r²SCAN+rVV10 gives a (101)-oriented surface of TaNd₃O₇ [No. 63] (remark: 4f levels left out) an E_vac − E_VBM of 6.10 eV.